Computed values

Calculations on HfIn2 in Cmmm with LDA (remark: doubtful: it includes the strain energy of another functional's geometry) yield an energy of formation of -0.21 eV/atom.
With PBEsol, we obtain for N(C) (site 1 of 3) in rhombohedral Ti₄MoC₅ in R3̄m (1 in every 20 substituted) a density of states within about 0.4 eV of the Fermi level of 0.288 states/eV per atom.
With HSE06, we obtain for the (010) facet of monoclinic In₃AsS₃ in Cm (film thickness 10.1 Å) an electron affinity of 4.27 eV.
Calculations on cubic Sr₆NbO₈ in Fm3̄m with PBEsol+DMFT yield a largest lasting moment of a d shell in the paramagnet of 0.857 μB and a largest instantaneous moment of a d shell of 1.466 μB.